Computed values

According to GGA-PBEsol, monoclinic N8 O6 Sc1 Si6 Y3 in #8 (under uniaxial strain of +1% in the [100] direction) has an atomic volume of 12 Å3/atom. At the GGA-PBEsol level, Li2CuBi in Fm-3m (at 8 GPa) shows an atomic volume of 14 Å3/atom.